Crystal  Space group  Method  Remark  Result
Ga₅InAs₆  P3m1, no. 156  PBEsol  -  V/N 24 Å³ per atom
H₂ZnSO₅  P1̄, no. 2  mBJ  doubtful: the differences between the cells may be largely numerical noise or rounding  me* 0.57 m₀
SnSe2  Pa-3  PET-OMat-S (machine-learned potential)  doubtful: the cell is unstable against strain in DFT  G_Hill 8.00 GPa; isotropic Young's modulus in the Voigt–Reuss–Hill (VRH) scheme 22.89 GPa; c11 58.17 GPa; c12 52.98 GPa; c44 16.23 GPa; νH 0.430
In₃PSb₂  I4̄m2, no. 119  SevenNet-0 (machine-learned potential)  without LO-TO splitting  highest Γ-point phonon frequency 261 cm^-1